Calculated properties

cubic TbTaRu₂ in Fm3̄m by DFT (r2SCAN) (remark: 4f moments left out) → net magnetization 0.00 μB/atom
trigonal HgAs₂O₆ in P3̄1m by hybrid DFT (HSE06) → net magnetization 0.00 μB/atom
hexagonal Nb₂PdAl₃ in P6₃/mmc by r²SCAN+rVV10 → net magnetization 0.00 μB/atom
orthorhombic ZrTe₄Se in Cmcm by r²SCAN+D4 → net magnetization 0.00 μB/atom
tetragonal technetium trioxide in P4/nmm by DFT (r2SCAN) → net magnetization 0.00 μB/atom
rhombohedral ZnHfN₂ in R3̄m by r²SCAN+rVV10 → net magnetization 0.00 μB/atom
trigonal Ca₃Cu₂Zn₂P₄ in P3̄m1 by DFT (r2SCAN) → net magnetization 0.00 μB/atom
hexagonal ScNiAs in P6₃mc by r²SCAN+rVV10 → net magnetization 0.00 μB/atom
trigonal CaMg₂PdAg₂ in P3̄m1 by DFT (PBEsol) → net magnetization 0.00 μB/atom
orthorhombic RbTaWO₆ in Imma by r²SCAN+rVV10 → net magnetization 0.00 μB/atom
L12 MnNi3 in Pm-3m by DFT (r2SCAN) → net magnetization 1.39 μB/atom; vs measured: saturation moment per atom = 1.1 μB (Cu3Au type, 0 K, ordered state)
skutterudite LaOs₄P₁₂ by DFT (r2SCAN) → net magnetization 0.00 μB/atom
AlICl4 in C2 by rev-vdW-DF2 → net magnetization 0.00 μB/atom
monoclinic CaTe₃ in P2₁/m by optB86b-vdW → net magnetization 0.00 μB/atom
trigonal CaCd₂Sb₂ in P3̄m1 by r²SCAN+rVV10 → net magnetization 0.00 μB/atom
rutile zinc fluoride in P4₂/mnm by r²SCAN+rVV10 → net magnetization 0.00 μB/atom